When a freestanding corundum-type Al2O3 (α phase, R-3c) nanosheet with (0001) faces and a thickness of 7 cation layers ((hkl) relative to a 4.8 Å × 4.8 Å × 13.0 Å cell, 2 × 2 in-plane supercell, adsorbate-free, 2 Mg on Al sites with 1 V_O per 78 Å² cell, dopants one cation layer below the surface) is calculated with r2SCAN on r2SCAN+rVV10 geometries (remark: the same calculation in r2SCAN+rVV10 missed its lab check), the energy of segregation from the centre of the film (negative if favourable) is -0.105 eV per Mg. We ran one-shot HSE06 on r2SCAN+rVV10 orbitals and geometries on a free-standing wurtzite (P6_3mc) ZnO(0001) slab with 7 cation layers (2×2 cell, 2 OH⁻ on the positive face and 2 H⁺ on the negative face, 1 Mg substituting Zn per 36 Å² cell, dopants in the outermost cation layer of the negative face) (remark: the same calculation in r2SCAN+rVV10 missed its lab check) and found that its energy of segregation from the centre of the film (negative if favourable) is 0.046 eV per Mg.